Crystal	Space group	System	Theory	Remark	Result
Hf0.5Zr0.5O2 (polar orthorhombic Pca2₁) doped with Mg on 3.12% of the cation sublattice and charge-balanced by vacancies on 1.56% of O sites	-	uniform switching with polar-spacer interchange, (001) film, ε_biax = +3%, one quasirandom Zr16Hf15MgO63 cell	HSE06 on r2SCAN+rVV10 geometries	-	computed band gap (at the transition state) 5.21 eV
non-crystalline InGaZnO4	-	reaction Zn-O + H2 → Zn-H + H-O of one molecule with one Zn-O bond, at one 2.06 Å bond picked as typical, with the attacked Zn bonded to 5 O, and the leaving O to 2 Zn and 2 In at angles of 84°, 115° and 138° to the bond, with the molecule beside it, before it reacts	r2SCAN+rVV10	a learned potential made the glass	Bader charge of the attacked Zn 1.30 e; Bader charge of the leaving O -1.28 e; Bader charge of the molecule's attacking H 0.02 e; Bader charge of the transferred H -0.04 e
rhombohedral BaTiO3	R3m	interstitial Zn, with the pure elements as reservoirs	HSE06	a lower state may be missing; not checked against measurements	formation energy with Fermi level in mid gap 2.30 eV; most stable charge with Fermi level in mid gap 2 e; formation energy with Fermi level at valence band top (charge +2) -1.86 eV; formation energy with Fermi level at valence band top (charge +1) 1.58 eV
wurtzite GaN with 33.3% Gd on the cation sublattice	-	-1% biaxially strained (0001) film, disorder represented by a single Ga32Gd16N48 SQS, concerted polarization flip through the flat-layered hexagonal structure	r2SCAN+rVV10	4f levels left out	volume per cation site (at the transition state) 27.22 Å³; c/a ratio (at the transition state) 1.642; computed band gap (at the transition state) 1.59 eV
polar orthorhombic (Pca21) Hf0.5Zr0.5O2 with Mg on 6.25% of the cation sites and Nb on 12.5% of the cation sites	-	stress-free, one quasi-random Hf13Zr13Nb4Mg2O64 cell, uniform polarization reversal through the tetragonal structure	LDA	the same calculation in r2SCAN+rVV10 missed its lab check; the tetragonal structure is distorted; real films switch at far lower fields	intrinsic coercive field from the path's steepest slope (forward) 9.6 MV/cm; intrinsic coercive field from the path's steepest slope (backward) 13.2 MV/cm
anatase TiO2	I41/amd	N on O's site next to Y on Ti's site, charge +1, spin 1/2, about Cs symmetry, nucleus: Ti with 5 O at 1.79 to 2.03 Å and 1 N at 2.13 Å, 2.13 Å from the atom with the most spin	DD-PBE0 on HSE06 geometries	-	isotropic ⁴⁷Ti hyperfine coupling a 2.01 MHz; axial ⁴⁷Ti hyperfine coupling b (A∥ = a + 2b) 0.22 MHz; quadrupole coupling eQVzz/h of ⁴⁷Ti 32.3 MHz; net spin on the atom (in its Voronoi cell) -0.006 electrons
one H₂O impurity, intact or dissociated to a hydroxyl pair, in a-In-Zn-O (In:Zn = 2:1)	-	averaged over void-adjacent sites, EF at the CBM, relative to H₂O(g)	r²SCAN	a learned potential made the glass; not checked against measurements, and a related check on crystals missed; without dispersion	formation energy (charge 0, as two hydroxyls) -1.42 eV; formation energy (charge 0, as a whole molecule) -0.81 eV
tetragonal SrTiO3	#140	Ni(Ti) defect, charge -2, spin 1, about C4h symmetry	HSE06	some of the distortion may be the host's own	net spin on all the Ni atoms 1.74 electrons; net spin on all the O atoms 0.21 electrons; net spin on all the Sr atoms -0.01 electrons; net spin on all the Ti atoms 0.06 electrons
TiO2:P,Li (rutile, 3 P_Ti + 1 Li_Ti in 16 f.u.)	-	stress-free P1 cell, most stable atomic arrangement found, axes from the ideal rutile unit cell (a ≤ b)	LDA	not checked against measurements; the rutile cell can't hold a distortion that may lower it	lattice constant a 4.604 Å; lattice constant b 4.642 Å; lattice constant c 2.908 Å; volume per formula unit 31.01 Å³; largest deviation of a cell angle from 90° 3.1 degrees
corundum-type Ga2O3	-	Mg(Ga) defect, q = +1	HSE06	-	distance from Mg to O (the 4th nearest O) 1.99 Å; stretching force constant between Mg and O (the 4th nearest O) 4.9 eV/Å²; distance from Mg to O (the 5th nearest O) 2.11 Å; stretching force constant between Mg and O (the 5th nearest O) 2.1 eV/Å²; distance from Mg to O (the 6th nearest O) 2.22 Å; stretching force constant between Mg and O (the 6th nearest O) -0.3 eV/Å²
the gas-phase dissociative ionization e⁻ + W(CO)5(SMe2) → W(CO)4(SMe2)⁺ + CO + 2 e⁻	-	-	PBE0-D3(BJ)//ωB97X-D3(BJ)	not checked against measurements	thermochemical threshold energy at 0 K 9.15 eV
Al2SbAs	#115	Ge(Sb) defect, ordered alloy	r2SCAN+rVV10	-	Bader charge of the Ge atom (defect charge 0) -2.04 e; Bader charge of the Ge atom (defect charge -1) -2.33 e
fcc Cu Σ5(310)[001] symmetric tilt grain boundary with substitutional Cl	-	GB area per Cl atom 0.20 nm², pulled perpendicular to the GB at 0 K with Poisson contraction suppressed, GBs spaced 12 Å apart in a 40-site bicrystal of minimum transverse size 3.6 Å	r²SCAN	not checked against measurements; a rearranged structure's, as its atoms slid first; usually a few % past an instability	ideal tensile strength (the highest normal stress) 8.7 GPa
diamond (Fd-3m) with Te on 3.12% of the C sites (5.5×10²¹ cm⁻³)	-	periodic array of neutral dopants, at the undoped r2SCAN lattice, lowest competing form, site symmetry 3m	r²SCAN	not checked against measurements	energy relative to the preferred form with site symmetry 3m 0.13 eV; mean nearest-neighbor distance of Te 1.921 Å; shortest nearest-neighbor distance of Te 1.910 Å; longest nearest-neighbor distance of Te 1.956 Å; displacement of Te from the lattice site 0.09 Å
zirconium nitride ZrN	#225	substrate-free layer, 1.13 nm thick, parallel to the (110) plane, 7-layer slab at 300 K, current in the [1-10] direction	PBEsol on rescaled r2SCAN geometries	not checked against measurements	ballistic conductance per width 11.7 G₀/nm; ballistic conductance per cross-sectional area 0.804 ×10¹⁵ S/m²; ratio to the bulk's ballistic conductance per area 0.702; ratio to the bulk's conductivity (at the same constant relaxation time) 0.408; share of the ballistic conductance in the majority spin channel 54 %
reaction Ru(acac)3(g) + 7 AlH3(N(CH3)3)(g) → RuAl6(s) + AlH2(acac)(g) + 7 N(CH3)3(g) + 2 CH3CHCH2(g) + 4 CO(g) + 21/2 H2(g)	-	acac: acetylacetonate	ωB97M(2) with measured sublimation enthalpies and rev-vdW-DF2's formation energy of the solid	the same calculation in ωB97M-V missed its lab check	reaction enthalpy at 298 K 0.76 eV
amorphous In-Ga-Zn-O (In:Ga:Zn = 2:1:3)	-	O atom (bonded to 1 In and 3 Zn at 1.95 to 2.25 Å), defect-free, melt-quenched sample 7	r²SCAN	such values missed their lab check; a learned potential made the glass	quadrupole coupling C_Q of ¹⁷O 2.07 MHz; field-gradient asymmetry η 0.81
pristine iridium (111) substrate	-	Ti atom (in C4H12N2Ti; bonded to 2 N, and to 3 Ir of the surface) of the adsorbed product of the step Ti(NMe2)3* → Ti(NMe2)2* + NMe2* (earlier: Ti(NMe2)4 dissociates at its bond to NMe2), coverage = 0.98/nm2	PBEsol ΔSCF on r2SCAN+rVV10 geometries	not checked against measurements; the product may have lower forms; less sure for a transition metal in a compound	core-level Ti 2p3/2 binding-energy shift (relative to Ti bonded to 4 N in gaseous Ti(NMe2)4, after adding the adsorbate-free surface's work function) -0.15 eV
gaseous GaCl2(OCH2CF3)	-	name: dichloro(2,2,2-trifluoroethoxo)gallium	binary-encounter-Bethe (BEB) theory on G0W0 levels//ωB97X-D3(BJ)	this method missed its lab check	peak total electron-impact ionization cross section 17.4 Å²
pristine ruthenium (0001) substrate	-	O atom (bonded to P, and to Ru of the surface) of intact adsorbed BuPO3H2, coverage = 0.63/nm2	r2SCAN+rVV10	-	bond length O-P 1.50 Å; bond length O-Ru (to the surface) 2.14 Å; height above the adsorbate-free surface's top heavy atom 2.1 Å
the intermediate in the aqueous oxidation of the Si-H bond of SiH(GeH3)2-H (a cluster model of SiGe) by H2O2 with NH3	-	3 further explicit waters, etchant at 1 mol/L, its parts already together, multistep oxidation; at this point: adduct	ωB97M-V/SMD//B3LYP-D4	-	Si-H Wiberg bond order (bond to the leaving group) 0.90; intrinsic atomic orbital charge on the central Si 0.57 e; intrinsic atomic orbital charge on the leaving H -0.17 e; Si-O Wiberg bond order (new bond) 0.38
corundum (Al2O3)	-	Ca(Al)–Cu(i) complex, charge +1, spin 1/2, about C1 symmetry, nucleus: Cu with 6 O at 1.86 to 2.03 Å and 2 Al at 2.23 to 2.27 Å, part of the defect and with the most spin	DD-PBE0 on HSE06 geometries	transition-metal guests' couplings missed their lab check; much of the isotropic part may be the PAW potential's error; the orbital term is left out, and may be large	isotropic ⁶³Cu hyperfine coupling a -214 MHz
single H-WTe2 sheet lying on a polar single sheet of CuInP2S6	-	√3×√3 on 1×1 cells, rotated by 30°, the polar layer strained to fit, as the polar layer's dipole switches from away from H-WTe2 to toward it	r2SCAN+rVV10	not checked against measurements	change in energy -1.93 meV/Å²; change in the electrostatic potential step (vacuum above minus below) 1.060 V; change in the valence band offset (H-WTe2's edge minus the polar layer's) -0.493 eV; change in the conduction band offset (H-WTe2's edge minus the polar layer's) -0.625 eV; change in the mean electrostatic potential at H-WTe2's atoms relative to the polar layer's 0.578 V
amorphous Ga-Zn mixed oxide with a molar Ga-to-Zn ratio of 1:1	-	O atom (bonded to 1 Ga and 3 Zn; 2.95 Å from the defect) at an O vacancy holding one H (charge +1; as H on metal; the missing O was bonded to 2 Ga and 1 Zn; nearest metals Ga at 1.5 Å, Ga at 2.1 Å, Zn at 2.3 Å, Ga at 3.3 Å and Ga at 3.4 Å)	LAK on r2SCAN geometries	such values missed their lab check; a learned potential made the glass	quadrupole coupling C_Q of ¹⁷O 1.46 MHz
zinc-blende GeSi	-	W(Ge) defect, ordered model, q = -2, without phonon-carrier scattering	r2SCAN + T-matrix and Boltzmann transport	this method missed its lab check on dopants that give free carriers; the real, disordered material conducts heat much less well	lattice thermal conductivity at 300 K (1e17 defects/cm³) 127 W/(m K); lattice thermal conductivity at 300 K (1e18 defects/cm³) 121 W/(m K); lattice thermal conductivity at 300 K (1e19 defects/cm³) 90.5 W/(m K); lattice thermal conductivity at 300 K (1e20 defects/cm³) 42.3 W/(m K); lattice thermal conductivity at 300 K (1e21 defects/cm³) 14.3 W/(m K)
AlH2(Me-amd) on Co(0001)	-	Me-amd: N,N'-dimethylacetamidinate	rev-vdW-DF2	this method missed its lab check	adsorption energy (negative if bound) -2.32 eV; formation energy (against Al(s), CH4(g), NH3(g) and H2(g)) 1.78 eV
wurtzite ZnO	#186	Li(Zn)–Li(i) complex, charge 0, Cs symmetry, local vibrational mode: the 6th highest of 8, in a phonon gap	r²SCAN	its lab check passed, but had no case like this; the structure may be metastable in r2SCAN	isotope shift of the harmonic wavenumber (⁶Li in place of ⁷Li at both of the defect's Li) 2.8 cm-1; isotope shift of the harmonic wavenumber (¹⁸O in place of ¹⁶O at an O 1.82 Å from the defect's Li) -5.7 cm-1
reaction Ni(CH2CHCH2)(Cp)* → Ni(CH2CHCH)(Cp)* + H* on Ni-terminated δ-Ni2Si(100) (axes b < a < c) precovered with 2.9 N(CH3)2 per nm²	-	cell cross-section 1.05 nm^2	RPBE//rev-vdW-DF2	the surface itself rearranges; the layer rearranges into a higher form than its reference, and a lower one may exist	energy of the transition state relative to the gas-phase reactant 2.23 eV
Br-segregated Mo(001)/TiN(001) coincidence interface	-	0.79 nm² of interface per solute atom, surface cell ratio 8:9, relative rotation 45°, residual TiN strain -0.7% / -0.7%	RPBE	the same calculation in r2SCAN missed its lab check; an idealized interface, with no sites tried inside the TiN	Rice-Wang change in the work of separation per solute atom (negative if embrittling) (solute on the TiN fracture surface) -2.99 eV
HI* → H* + I*, RhAl(110), Al/Rh-terminated, 4.9 I·nm⁻² pre-adsorbed	-	cell cross-section 1.01 nm^2	r2SCAN+rVV10//rev-vdW-DF2	not checked against measurements; an adsorbed state may be short-lived	reaction energy (each species adsorbed separately) -1.22 eV
WF6* dissociation into WF5* and F* on the Si-terminated (112) surface of tetragonal WSi2 with 6.4 preadsorbed Cl atoms per nm²	-	cell cross-section 1.24 nm^2	r2SCAN+rVV10//rev-vdW-DF2	the same calculation in rev-vdW-DF2 missed its lab check on clean surfaces' barriers; the layer has a lower arrangement that the search missed; the surface itself rearranges; may include a further rebuilding of the surface; it binds differently on the clean surface; the clean surface's value is doubtful	energy of the transition state less that on the clean surface, both relative to the gas 1.49 eV
hydroxylated monoclinic HfO2(-111), with 2.3 terminal OH and 2.3 bridging OH per nm²	-	Ti atom (bonded to 4 O, and to O of the surface) of intact adsorbed Ti(OMe)4, coverage 0.76 per nm²	PBEsol ΔSCF on r2SCAN+rVV10 geometries	its lab check passed, but had no case like this; its calibration, in a metal, may not carry over; a bond of the surface opens; less sure, as electrons probably drifted into a level that the hole pulls down; less sure for a transition metal in a compound	core-level Ti 2p3/2 binding energy (from the vacuum level of the adsorbate-free surface, calibrated to one measured line) 462.83 eV